r2SCAN+rVV10 predicts that the reaction O-H* + O-TiBr3* → (O)2TiBr2* + HBr (later ligand exchange; following O-H* + TiBr4 → O-TiBr3* + HBr; the grafted Ti is bonded to one O and one OH of the surface) on OH-terminated anatase TiO₂(001) with 4.7 terminal OH groups per nm² (surface supercell of 1.28 nm²) has a transition-state interatomic distance of the H–Br bond made in the reaction of 1.78 Å, a transition-state interatomic distance of the O–H bond broken in the reaction of 1.12 Å, a transition-state interatomic distance of the Ti–Br bond broken in the reaction of 3.46 Å and a lower bound on the size of the imaginary frequency along the reaction coordinate at the TS of 50 cm-1.